First-principles data

Calculations on 2 H added to a regular Si-Si bond near the interface of SiO2 on Si-strained Si0.5Ge0.5(001) (in the Si0.5Ge0.5, 1.6 Å away from interface 1) with HISS (remark: one site in one model; one charge is only metastable; the passivant doesn't stay bonded at the defect; includes a wider rearrangement of the stack; its depth differs with its charge; the same calculation in HSE06 missed its lab check) yield a Fermi level position above the Si0.5Ge0.5 VBM where the stable charge state changes between +2 and 0 of -1.12 eV.